LAK with a full core hole on r2SCAN geometries run on amorphous phase of InGaZnO4 (3 K/ps quench), O atom (neighbours In at 2.05 Å (which has 6 O), In at 2.06 Å (6 O), In at 2.34 Å (6 O)), defect-free, melt-quenched sample 4, broadened by 1 eV, energy scale aligned to the experimental peak of ZnO (remark: such values missed their lab check; a learned potential made the glass) finished: E_onset (O K-edge, σ = 0.25 Mb) = 531.23 eV, centroid energy of the O K-edge absorption spectrum between 528 and 548 eV = 538.07 eV, 1st peak energy in O K-XANES (of 3 peaks) = 532.8 eV, O K-edge absorption peak energy (2nd of 3 peaks) = 536.4 eV, O K-edge photoabsorption peak location (no. 3 of 3) = 541.9 eV